Calculated properties

When a neutral In vacancy (VIn) (site 2 of 3) in monoclinic In3NAsSb in Cm (cell size N_atoms = 36) is calculated with r2SCAN meta-GGA, the density of states within about 0.4 eV of the Fermi energy is 0.156 states/eV per atom.

We ran PET-OMat-S (machine-learned potential) on the (1 1 0) surface plane of tetragonal ordered PbS0.2Se0.8 in I4/m (film 13.6 angstroms in thickness) and found that its surface energy σ is 0.24 J/m2.

When orthorhombic Ca2SnSe4 in Pbam is calculated with r2SCAN meta-GGA, the cell length a is 7.448 Å, the lattice parameter b is 11.92 Å and the c-axis lattice parameter is 4.144 Å.

We ran PET-OMat-S (machine-learned potential) on rhombohedral YZrPSe in R3m and found that its lowest optical-branch frequency at the BZ center (negative for an imaginary mode) is 144.3 1/cm.

We ran DFT-LDA on a two-dimensional structure of rhombohedral cadmium(II) iodide in R-3m (thickness 1 layer) and found that its theoretical VBM–CBM gap is 2.43 eV. When bulk CdI2 (phase not stated) is measured, the band gap is 3.48 eV.

When the (0 0 1) surface plane of tetragonal HfNi4P2 in P42/mnm (film 5.3 angstroms in thickness) is calculated with r2SCAN meta-GGA, the vacuum work function is 4.54 eV.

We ran HSE06 hybrid DFT on cubic LiLaNiSn in F-43m and found that its theoretical VBM–CBM gap is 0.64 eV.

We ran HSE06 hybrid DFT on a neutral Ba-on-Sr antisite defect (BaSr) in hexagonal Ba3Sr2Al5Sn in P-6m2 (33 atoms per supercell, pure elements as reference) (remark: doubtful: it includes the strain energy of another functional's geometry) and found that its defect formation enthalpy ΔHf is -0.10 eV.

We ran WC on substitutional Sb on the Se site (SbSe) (next to 4 Cu) in orthorhombic ordered Cu2Te0.5Se2.5 in Pmmn (1 of 20 replaced) and found that its density of states within about 0.4 eV of the Fermi energy is 0.561 states/eV per atom.

When a neutral Sr vacancy (VSr) in tetragonal Sr2AuZn4Al3 in P-4m2 (cell size N_atoms = 40) is calculated with sX-LDA, the density of states within about 0.4 eV of the Fermi energy is 0.384 states/eV per atom.

When a neutral In interstitial in NiIn2SnO6 in R3 (40-atom cell) is calculated with DFT (PBEsol), the max. displacement of host atoms is 3.205 Å.

We ran r2SCAN meta-GGA on Se substituting for F in LaSF in P-6m2 (1 in 18) and found that its energy of substitution is 7.42 eV.

When a two-dimensional structure of tetragonal ThOPo in P4/nmm (2 ML) is calculated with HISS, the ionization energy is 5.66 eV.

We ran EAM (force field) on rhombohedral CoCu5Al in R3m and found that its C44 is 23.03 GPa, its polycrystalline Poisson's ratio ν (Hill average) is 0.356, its isotropic aggregate VP is 4.250 km s⁻¹, its vt (polycrystal) is 2.007 km s⁻¹ and its ΘD (elastic) is 290.6 K.

We ran HISS on a thin (0001)-oriented layer of Ta2Nb5 (≈13-Å-thick layer, film plane {111} in the underlying cubic frame) and found that its density of states within about 0.2 eV of the Fermi energy is 0.994 states/eV per atom.

We ran SOGGA11 on Au substituting for W in WGe2 in I4/mmm (1 in 9) and found that its density of states within about 0.4 eV of the Fermi energy is 0.267 states/eV per atom.